DFT results

[r²SCAN] CaAcMgPI4 in P3m1: mass density = 4.55 g/cc, cohesive energy = 3.53 eV atom⁻¹